RPBE//rev-vdW-DF2 gives CH₃CH(CH₃)OH(ads) → CH₃C(CH₃)OH(ads) + H(ads) on MeCp-covered Rh(111) (1.9 MeCp/nm²) (supercell area of 1.57 nm²) (remark: it binds differently on the clean surface; the clean surface's cell may differ in width) an energy of the transition state less that on the clean surface, both relative to the gas of 0.26 eV.